Simulation summary

LAK with a full core hole on r2SCAN geometries run on a-InGaZnO₄ (low density, 5.53 g/cc), O atom (of a hydroxyl; neighbours Ga at 1.88 Å (which has 4 O), Zn at 2.09 Å (4 O), Zn at 2.12 Å (5 O); H at 0.976 Å; 0.98 Å from the defect) at interstitial H (charge +1; as a hydroxyl; nearest metals Ga at 2.3 Å, Zn at 2.6 Å, Zn at 2.7 Å, Ga at 2.9 Å and In at 3.1 Å) (remark: such values missed their lab check; a learned potential made the glass) finished: shift in the O K-edge absorption threshold with respect to the same atom without the defect = 2.39 eV, O K-edge absorption centroid shift relative to the same atom without the defect = 0.84 eV